Compound  Symmetry  System  Theory  Result  observed
tetragonal MoNb2Si2  P4/mbm  -  DFT (r2SCAN)  net spin moment 0.0 μB per atom  -
rhombohedral RhSc3O6(21-34) surface  R-3  -  r2SCAN+rVV10  surface energy 1.7 J m⁻²  -
cubic Sc2ZnS4  Fd-3m  -  DFT (r2SCAN)  shear modulus G 37 GPa; modulus of elasticity 97 GPa  -
monoclinic HfFe2Se4  P2/m  -  r2SCAN+rVV10  maximum magnetic moment on an individual atom 3.45 μB; saturation magnetic polarisation J_s 0.00 T; energy by which FM order is favored over the best competing order -76 meV per magnetic atom  -
tetragonal Mn3Si  I4mm  -  DFT (r2SCAN)  maximum magnetic moment on an individual atom 3.16 μB; saturation magnetic polarisation J_s 0.00 T; magnitude of the spin polarisation P at the Fermi energy 0.00 %  Mn3Si (D0_3, Fm-3m): ordered moment 0.19 μB (for Mn, 4.2 K, B/D sites)
monoclinic AuCuFe2P2  Cm  -  r2SCAN+rVV10  density 9.44 g/cm3; decomposition energy (negative if stable) 132 meV per atom; energy of cohesion 4.35 eV atom⁻¹; electronic density of states at the Fermi level N(E_F) 0.30 per eV per atom  -
ZrAg4As3  Cmcm  -  r2SCAN+rVV10  density 8.50 g/cm3; decomposition energy (negative if stable) 127 meV per atom; energy of cohesion 3.73 eV atom⁻¹; electronic density of states at the Fermi level N(E_F) 0.33 per eV per atom  -
orthorhombic Ni2Mg2H(001) surface  Cmce  non-spin-polarized  DFT (r2SCAN)  surface energy 1.2 J m⁻²  -
AgCuO  Cmme  -  DFT (r2SCAN)  density 6.88 g/cm3; energy of cohesion 3.56 eV atom⁻¹  -
AlVO2(BO3)  Cmc21  -  r2SCAN+U  density 3.77 g/cm3; decomposition energy (negative if stable) 141 meV per atom  -
monoclinic RuPdYO5  C2/c  -  DFT (r2SCAN)  theoretical E_gap 0.4 eV  -
trigonal Be13C5N2  P-3m1  -  DFT (r2SCAN)  enthalpy of formation -0.5 eV atom⁻¹  -